Simulation summary

- Cs2BiSbO4 in P1: PBEsol density 5.793 g/cm³, mean distance to the nearest neighbour 2.262 Å, lattice constant a 7.012 Å, lattice constant b 9.526 Å, lattice constant c 9.913 Å
- Au3 Co3 Sn2 in R3m: RPBE density of states within about 0.2 eV of the Fermi level 0.761 states/eV per atom, spin polarisation near the Fermi level -49.53 %, largest spin moment on one atom 1.635 μB